DFT results

According to DD-PBE0 on HSE06 geometries, the (H(i) + As(Si)) complex in quartz (silica) in P3_221, No. 154 (charge -1, spin 1/2, about C1 symmetry, nucleus: O with 1 Si at 1.58 Å and 1 As at 1.98 Å, 1.98 Å from the atom with the most spin) (remark: this charge is never the stable one) has an isotropic hyperfine interaction with the oxygen-17 nucleus of -57.7 MHz, an anisotropic ¹⁷O hyperfine coupling constant b (A∥ = a + 2b) of -7.86 MHz, an e²qQ/h for ¹⁷O of 3.72 MHz and a N↑ − N↓ in the atom's Voronoi cell of 0.055 electrons.
According to DFT-HSE06, Ge on Al's site in α-Al2O3 in R-3c (charge 0, spin 1/2, about C3 symmetry, nucleus: O with 3 Al at 1.84 to 1.96 Å and 1 Ge at 1.97 Å, 1.97 Å from the atom with the most spin, mean of 3 alike) (remark: this charge is never the stable one) has an isotropic hyperfine interaction with the oxygen-17 nucleus of -137 MHz, an anisotropic ¹⁷O hyperfine coupling constant b (A∥ = a + 2b) of -20.5 MHz, an e²qQ/h for ¹⁷O of 2.58 MHz, an EFG asymmetry parameter η of 0.69, a N↑ − N↓ in the atom's Voronoi cell of 0.122 electrons and a PAW-sphere s spin population of the atom of 0.015 electrons.
At the DFT-HSE06 level, Co(Hf) in monoclinic hafnium oxide (charge +2, spin 3/2, about C1 symmetry, nucleus: O with 3 Hf at 2.06 to 2.12 Å, 5.2 Å from the atom with the most spin) (remark: a lower, rearranged state exists; the ground state is unsure) shows an isotropic hyperfine interaction with the oxygen-17 nucleus of -4.48 MHz, an anisotropic ¹⁷O hyperfine coupling constant b (A∥ = a + 2b) of -5.06 MHz, an e²qQ/h for ¹⁷O of -0.71 MHz, an EFG asymmetry parameter η of 0.83, a N↑ − N↓ in the atom's Voronoi cell of 0.088 electrons and a PAW-sphere s spin population of the atom of 0.002 electrons.
According to DD-PBE0 on HSE06 geometries, the (H(i) + P(Si)) complex in sinoite (disilicon dinitride oxide) (charge +1, spin 1/2, about C1 symmetry, nucleus: O with 1 P at 1.55 Å and 1 Si at 1.68 Å, 2.4 Å from the atom with the most spin) (remark: this charge is never the stable one) has an isotropic hyperfine interaction with the oxygen-17 nucleus of -15.9 MHz, an anisotropic ¹⁷O hyperfine coupling constant b (A∥ = a + 2b) of -3.94 MHz, an e²qQ/h for ¹⁷O of -7.77 MHz and a N↑ − N↓ in the atom's Voronoi cell of 0.022 electrons.
At the DD-PBE0 on HSE06 geometries level, As on O's site in beta-Ga2O3 in C2/m (charge 0, spin 1/2, on the O site with 3 Ga at a mean 1.91 Å, about Cs symmetry, nucleus: O with 4 Ga at 1.84 to 2.19 Å, 2.94 Å from the atom with the most spin) (remark: this charge is never the stable one) shows an isotropic hyperfine interaction with the oxygen-17 nucleus of -21.5 MHz, an anisotropic ¹⁷O hyperfine coupling constant b (A∥ = a + 2b) of -4.45 MHz, an e²qQ/h for ¹⁷O of -2.34 MHz and a N↑ − N↓ in the atom's Voronoi cell of 0.027 electrons.
According to PBEsol on HSE06 geometries, Cu on Zn's site in wurtzite ZnO in P63mc (charge 0, spin 1/2, about Cs symmetry, nucleus: O with 3 Zn at 1.96 to 1.98 Å and 1 Cu at 1.99 Å, 1.99 Å from the atom with the most spin, mean of 2 alike) (remark: not a gapped ground state in this method; its structure isn't quite that of the measured centre) has an isotropic hyperfine interaction with the oxygen-17 nucleus of -6.24 MHz, an anisotropic ¹⁷O hyperfine coupling constant b (A∥ = a + 2b) of -7.93 MHz and a N↑ − N↓ in the atom's Voronoi cell of 0.054 electrons.
According to DD-PBE0 on HSE06 geometries, Mg on Zn's site next to Zn on Ga's site in InGaZnO4 in P2/m (Ga and Zn ordered in rows, charge 0, spin 1/2, about C1 symmetry, nucleus: O with 3 Zn at 1.98 to 1.99 Å and 1 Ga at 2.00 Å, 2.63 Å from the atom with the most spin) has an isotropic hyperfine interaction with the oxygen-17 nucleus of -8.91 MHz, an anisotropic ¹⁷O hyperfine coupling constant b (A∥ = a + 2b) of -13.1 MHz, an e²qQ/h for ¹⁷O of -1.86 MHz and a N↑ − N↓ in the atom's Voronoi cell of 0.074 electrons.
At the r2SCAN on HSE06 geometries level, the (H(i) + F(O)) complex in baddeleyite (zirconia) (charge +1, spin 1/2, on the O site with 3 Zr at a mean 2.09 Å, about C1 symmetry, nucleus: O with 4 Zr at 2.17 to 2.25 Å, 2.21 Å from the atom with the most spin) (remark: this charge is never the stable one; in a test radical the isotropic part was over 25% off the all-electron value) shows an isotropic hyperfine interaction with the oxygen-17 nucleus of -3.60 MHz and an anisotropic ¹⁷O hyperfine coupling constant b (A∥ = a + 2b) of -3.15 MHz.
According to r2SCAN on HSE06 geometries, V(Ti) in rutile (titanium dioxide) (charge -3, spin 1/2, about C1 symmetry, nucleus: O with 2 Ti at 1.75 to 1.85 Å, 2.8 Å from the atom with the most spin) (remark: this charge is never the stable one; in a test radical the isotropic part was over 25% off the all-electron value) has an isotropic hyperfine interaction with the oxygen-17 nucleus of -5.57 MHz and an anisotropic ¹⁷O hyperfine coupling constant b (A∥ = a + 2b) of -4.28 MHz.
At the DD-PBE0 on HSE06 geometries level, Al(In) in cubic indium oxide (charge +1, spin 1/2, on the In site with 6 O at a mean 2.19 Å, about C2 symmetry, nucleus: O with 1 Al at 1.93 Å and 2 In at 2.33 to 2.34 Å, with the most spin, mean of 2 alike) shows an isotropic hyperfine interaction with the oxygen-17 nucleus of -59.8 MHz, an anisotropic ¹⁷O hyperfine coupling constant b (A∥ = a + 2b) of -74.2 MHz, an e²qQ/h for ¹⁷O of -7.16 MHz and a N↑ − N↓ in the atom's Voronoi cell of 0.468 electrons.
At the PBEsol on HSE06 geometries level, N(O) in hexagonal lanthanum oxide in P-3m1, No. 164 (charge 0, spin 1/2, on the O site with 6 La at a mean 2.73 Å, about D3d symmetry, nucleus: O with 4 La at 2.35 to 2.44 Å, 5.05 Å from the atom with the most spin, mean of 6 alike) shows an isotropic hyperfine interaction with the oxygen-17 nucleus of -1.18 MHz, an anisotropic ¹⁷O hyperfine coupling constant b (A∥ = a + 2b) of -1.37 MHz, an e²qQ/h for ¹⁷O of -0.50 MHz and a N↑ − N↓ in the atom's Voronoi cell of 0.008 electrons.
At the DFT-HSE06 level, Ge(Hf) in HZO in Pc, No. 7 (polar orthorhombic phase, Hf and Zr in alternate (001) planes, charge +1, spin 1/2, about C1 symmetry, nucleus: O with 1 Ge at 1.98 Å, 1 Hf at 2.09 Å and 1 Zr at 2.24 Å, 2.32 Å from the atom with the most spin) shows an isotropic hyperfine interaction with the oxygen-17 nucleus of -43.9 MHz, an anisotropic ¹⁷O hyperfine coupling constant b (A∥ = a + 2b) of -42.8 MHz, an e²qQ/h for ¹⁷O of -3.77 MHz, an EFG asymmetry parameter η of 0.43, a N↑ − N↓ in the atom's Voronoi cell of 0.255 electrons and a PAW-sphere s spin population of the atom of 0.007 electrons.